## Hf4InN (P2/m), dilute Cd solute
r²SCAN results
solution energy of Cd: -0.01 eV
E$_{sol}$(Cd) at the solubility limit: 0.17 eV
volume change per Cd solute atom: -1.0 Å³

## AlTiN$_2$ (R$\bar{3}$m), dilute Cd dopant
r²SCAN results
solution energy of Cd: 2.56 eV
E$_{sol}$(Cd) at the solubility limit: 2.56 eV
volume change per Cd solute atom: 7.2 Å³